Calculated properties

Q: What does HSE06 hybrid DFT give for Au4Cu3 (Immm, No. 71)?
A: The ΔEf is -0.08 eV per atom.